Calculated properties

[LAK on r2SCAN geometries] a-In–Ga–Zn–O with cation ratio In:Ga:Zn = 1:4:1, O atom (bonded to 3 In and 1 Ga; 2.69 Å from the defect) at an O vacancy holding one H (charge +1; as H on metal; the missing O was bonded to 2 Ga; nearest metals Ga at 1.8 Å, Ga at 2.4 Å, Zn at 2.7 Å, Ga at 2.9 Å and Zn at 3.0 Å) (remark: such values missed their lab check; a learned potential made the glass): ¹⁷O quadrupole coupling C_Q (eQV_zz/h) = 2.27 MHz
[r2SCAN molecular dynamics] fluorinated monoclinic HfO2(001), with 7.6 bridging F per nm², then modified (added HF: 0.9 per nm²), recoil ejection of H from the surface, kick along the outward normal to the H atom, which has 1 H-O bond to the surface and lies 0.04 Å below the highest atom, 1.06 nm² cell at 0 K, one trajectory after a recoil of 5.681 eV: peak restoring force on H = 5.88 eV/Å, height gained by the hydrogen atom at the force maximum = 0.35 Å, outgoing angle θ_out measured from the normal as the H gets clear of the surface = 18 °, lateral KE of the ejected H as it comes clear = 0.02 eV, substrate kinetic energy as the hydrogen atom escapes from the surface = 0.03 eV, largest displacement of any substrate atom when the hydrogen atom breaks free of the surface = 0.15 Å
[TASK] near-interfacial V_O defect containing 2 added H atoms, m-HfO2(001) on a-SiO2, 2.0 Å into the amorphous SiO2 from interface 1 (remark: one site in one model; one charge is only metastable; the passivant doesn't stay bonded at the defect; the same calculation in HSE06 missed its lab check): (+3/+2) charge transition level above the VBM of monoclinic HfO2 = -0.07 eV
[LAK on r2SCAN geometries] a-In–Ga–Zn–O with cation ratio In:Ga:Zn = 2:1:3, H atom (neighbours In at 1.95 Å (which has 5 O), In at 1.98 Å (5 O); nearest O at 2.59 and 2.63 Å) at an O vacancy holding one H (charge +1; as H on metal; the missing O was bonded to 3 In and 1 Zn; nearest metals In at 2.0 Å, In at 2.1 Å, Zn at 2.5 Å, In at 2.6 Å and Zn at 3.2 Å) (remark: such values missed their lab check, which had only other elements; a learned potential made the glass): quadrupolar coupling C_Q(²H) = 0.058 MHz, asymmetry parameter η of the electric field gradient tensor = 0.07
[optB88-vdW//rev-vdW-DF2] reaction Sc(Me-amd)Cp2* → Sc(Me-amd)(Cp)* + (Cp)* on Sc/Si-terminated ScSi(010) (axes c < a < b), Me-amd: N,N'-dimethylacetamidinate (remark: this method puts whole depositions too far uphill; an adsorbate's ring lies on the surface, and has nearly left its metal): reaction energy with each species adsorbed separately = -0.67 eV
[harmonic transition-state theory on optB88-vdW//rev-vdW-DF2] dissociation of adsorbed AlI into adsorbed Al and I on Al/Co-terminated CoAl(110) precovered with 5.5 P per nm², 0.91 nm² cell (remark: the same calculation in rev-vdW-DF2 missed its lab check on clean surfaces' barriers): log10(k_rev/s⁻¹) at 300 °C, per site at unit coverages = 9.9, log10 of the fraction of gas-phase collisions with the surface that lead to reaction at 300 °C = 0.0
[r2SCAN+rVV10] Si(110), with one H on each top Si atom, etch step (*Si)(*SiH)2SiH + I(g) → (*Si)(*SiH)2Si• + HI(g) (I• taking H), 1.25 nm² cell (remark: its k-points omit Γ, so the gap may be too wide): HOMO level of the slab before the etch step (E_vac = 0) = -5.31 eV, vacuum-referenced lowest unoccupied eigenvalue of the slab prior to the step = -3.23 eV, highest occupied energy level of the slab relative to vacuum after the reaction step and removal of any gaseous product = -5.07 eV, lowest unoccupied orbital energy ε_LUMO of the slab relative to E_vac (post-step, any volatile product removed) = -3.86 eV
[harmonic transition-state theory on optB88-vdW//rev-vdW-DF2] reaction Ru(C2H5)Cp(CO)2* + O* → Ru(cyclo[CCHCHCHCH])(C2H5)(CO)2* + OH* on Ru(10-11) (remark: the same calculation in rev-vdW-DF2 missed its lab check on barriers): log10 of the forward rate constant in site⁻¹ s⁻¹ at 200 °C and unit coverages = 4.7, log10 of the forward rate constant in site⁻¹ s⁻¹ at 300 °C and unit coverages = 6.2, log10 of the forward rate constant in site⁻¹ s⁻¹ at 400 °C and unit coverages = 7.3
[LAK with a full core hole on r2SCAN geometries] amorphous In-Ga oxide (In:Ga = 1:2), O atom (neighbours Ga at 1.91 Å (which has 5 O), In at 2.14 Å (5 O), In at 2.16 Å (5 O)), defect-free, quenched sample 5, 1 eV broadening, energy scale calibrated to ZnO's measured peak (remark: such values missed their lab check; a learned potential made the glass): O K-edge XANES onset energy at σ = 0.25 Mb = 531.56 eV, centroid energy of the O K-edge absorption spectrum between 528 and 548 eV = 538.19 eV, E_peak (O K-edge XAS, peak 1 of 2) = 533.3 eV, O K-edge photoabsorption peak location (no. 2 of 2) = 536.0 eV
[rev-vdW-DF2] SiH2Cl2 adsorbed on Si-terminated IrSi(011) (axes b < a < c) precovered with 5.1 F per nm², 1.57 nm² cell (remark: this method missed its lab check on clean surfaces; it may split as it lands): E_ad (negative = bound) = -0.61 eV
[r²SCAN] hexagonal titanium boride TiB2 in P6/mmm, No. 191, Bi-for-B substitution, rich limits set by the pure elements or spontaneous vacancies, ignoring other compounds (remark: not checked against measurements; may not be converged with the cell's size): solution energy of Bi under Ti-rich conditions, relative to bulk Bi = 10.72 eV, solution energy of Bi under B-rich conditions, relative to bulk Bi = 12.40 eV
[rev-vdW-DF2] the reaction Rh(EtCp)(cod)* → Rh(cod)* + (EtCp)* on Rh(211) precovered with 11.2 H per nm², 1.78 nm² cell, cod: 1,5-cyclooctadiene (remark: this method missed its lab check on clean surfaces' barriers; the clean surface was searched harder than the layer; it binds differently on the clean surface): change in transition-state energy from the clean surface, with both energies relative to the gas = 0.71 eV
[rev-vdW-DF2] (110) face of bare molybdenum, ordered monolayer of the alcohol C10H5F17O (R-OH → RO* + ½ H2, R = 1H,1H,2H,2H-perfluorodecyl), 2.38 molecules per nm², 1 per cell (remark: this kind of calculation missed its lab check; such tilts were far too large): angle between the chain axis and the surface normal = 56 °
[DD-PBE0 on HSE06 geometries] zincblende GaAs, Sn-for-As substitution, charge 0, spin 1/2, about C1 symmetry, nucleus: As with 4 Ga at 2.45 to 2.48 Å, 3.98 Å from the atom with the most spin (remark: probably depends on the cell's size; sensitive to the k-mesh; rough, as it's sensitive to the k-mesh; the sign means little, as η is near 1): C_Q(⁷⁵As) = -6.21 MHz
[harmonic transition-state theory on RPBE//rev-vdW-DF2] reaction Ni(CH2CHCH2)2* → Ni(CH2CHCH2)(CH2CCH2)* + H* on Si-terminated NiSi2(111) precovered with 5.2 CH3 per nm², 1.15 nm² cell (remark: the surface itself rearranges; may be too fast, as any rise to the separated fragments isn't counted; the reactant is unbound in this method, so this means little): log10 k_f(200 °C) in s⁻¹ = -4.6, log10 k_f(300 °C) in s⁻¹ = -1.5, log10 k_f(400 °C) in s⁻¹ = 0.7
[r²SCAN] amorphous In-Zn oxide (In:Zn = 2:1), In atom (bonded to 5 O at 2.06 to 2.14 Å), defect-free, quenched sample 7 (remark: such values missed their lab check, which had only other elements; a learned potential made the glass): ¹¹⁵In nuclear quadrupole coupling constant (C_Q) = 148 MHz, asymmetry parameter η of the electric field gradient tensor = 0.47
[r2SCAN-D4/SMD//B3LYP-D4] the aqueous cleavage of the Si-C bond of SiF3-CH=CH2 (a cluster model of a low-k film, as made or after a plasma) by water, 3 further explicit waters, in pure water, associative path (remark: this method missed its lab check): Gibbs free energy of association of the separated reactants into the reactant complex at 25 °C = 26.0 kJ/mol, free energy of the Si–O bond-forming transition state TS1 relative to the isolated reactants at 25 °C = 29.8 kJ/mol, free energy of intermediate 1 (adduct) at 25 °C with respect to the separated reactants = 15.0 kJ/mol, relative Gibbs energy of TS2 (hydrogen transfer, 25 °C, separated reactants as zero) = 11.9 kJ/mol, Gibbs free energy change from the separated reactants to the second intermediate, an adduct, at 25 °C = 13.8 kJ/mol, Gibbs energy of the third transition state relative to the separated reactants (Si-O forms, Si-C breaks and 2 H transfers, 25 °C) = 92.9 kJ/mol
[ωB97M-V//ωB97X-D3(BJ)] product complex in the HfF3 + SiCl3F abstraction channel of the gas-phase HfF4 + SiCl3 reaction, doublet (remark: not checked against measurements; strong spin-orbit coupling is left out): relative enthalpy ΔH at 298 K (isolated reactants taken as zero) = -35.5 kJ/mol
[PBE0-D3(BJ)//ωB97X-D3(BJ)] vapor-phase oxidative addition (OA) step Pt(CH3)2(CO) + H2O → PtH(CH3)2(OH)(CO) (remark: the same calculation in ωB97M-V missed its lab check on transition metals' reaction enthalpies; a species has a lower, rearranged form): heat of reaction ΔH at 298 K = 51.3 kJ/mol
[GGA-PBEsol] α-cristobalite SiO2(101) with 4.9 single silanols per nm², band of the Ru-C stretch of CH bonded to two C and Ru (2 modes per cell) at the reacting site before the step O-Ru(EtCp)* + N2H4 → O-Ru(NHNH2)* + EtCpH (earlier: Ru(EtCp)(dmpd) binds at O-H and loses dmpd as Hdmpd; dmpd = 2,4-dimethylpentadienyl), 1.6 nm² cell (remark: not checked against measurements; another conformer than in r2SCAN+rVV10; less sure, as it couples to atoms that were held): infrared band strength per cell for out-of-plane polarisation = 5.6 km/mol
[r2SCAN+rVV10] O-deficient, N-doped monoclinic HfO2 (P21/c), 3.12% of anion sites holding N and 1.56% of O sites empty for charge neutrality, clamped to the polar phase's (111) plane at +2% biaxial strain, in its own lowest orientation, Hf32O61N2 cell (remark: not checked against measurements): ΔE relative to the polar Pca2_1 film = -17.1 meV per formula unit
[optB88-vdW//rev-vdW-DF2] reaction AlH(iPr-amd)* → Al(iPr-amd)* + H* on Co(0001), iPr-amd: N,N'-diisopropylacetamidinate (remark: the same calculation in rev-vdW-DF2 missed its lab check): E_a from the adsorbed reactant = 0.34 eV
[transition-state theory on r2SCAN+rVV10] one adsorbed Zr atom on an Nb(110) substrate (remark: this method missed its lab check on barriers; only a scale, as the barrier is under 3 kT): per-path rate constant for hopping in the lowest-barrier direction at 400 °C = 1e+11 s⁻¹
[HSE] rocksalt MgO, Pt-for-Mg substitution, net spin 1 μB at charge +1 and 2 μB at charge 0: generalized coordinate change ΔQ, charge states +1/0 = 1.63 amu^½ Å, largest atomic displacement between the +1 and 0 charge states = 0.17 Å